Within HSE, missing O atom near the interface of amorphous SiO2 with amorphous InGaZnO4 (2.2 Å from interface 1 in a-InGaZnO4, coordinated by 1 Ga, 1 In and 1 Zn) (remark: one site in one model; shallow levels aren't counted; a lower structure may be missing) is found to have a thermodynamically stable charge state with EF at the valence band maximum of amorphous InGaZnO4 of 2 e and a defect charge state with the Fermi level at the conduction band edge of amorphous InGaZnO4 of 0.00 e.

Within r²SCAN, an O vacancy with 2 N in place of 2 O beside it near the interface of amorphous Al2O3 on amorphous InGaZnO4 (6.4 Å into the amorphous InGaZnO4 from interface 1) (remark: one site in one model; shallow levels aren't counted; includes a wider rearrangement of the stack) is found to have a thermodynamically stable charge state with EF at the valence band maximum of amorphous InGaZnO4 of 4 e and a defect charge state with the Fermi level at the conduction band edge of amorphous InGaZnO4 of 0.00 e.